DFT results

monoclinic MnV$_2$O$_7$ in C2 by r2SCAN+U -> largest atomic moment 2.52 μB, magnetisation 0.00 T, lead of parallel spins over the best other order -2 meV per magnetic atom
tetragonal NbPt$_5$P in P4/mmm by DFT-PBEsol -> net magnetic moment 0.00 μB per atom
Y2PoO2 in I4/mmm by DFT-HSE06 -> calculated band gap 1.21 eV
beryllium-doped GaSe with a dopant concentration of 10^17.45 cm⁻³, grown at 750 °C and anion share 1 by r2SCAN (remark: in holes, at the solubility limit) -> log10 of the doping limit per cm³ 16.92
vacancy-ordered double perovskite K2PdCl6 in Fm-3m by TASK -> calculated excess of the least direct gap over the band gap in TASK 0.02 eV
rhombohedral Ba$_2$LaN$_2$ in R$\bar{3}$m by r2SCAN+rVV10 -> formation energy -1.00 eV per atom
PtTl2 in I4/mcm, (100) surface by DFT-PBE -> surface energy 0.25 J/m²
WAlB in Cmcm, (111) surface by DFT-r2SCAN -> surface energy 2.17 J/m²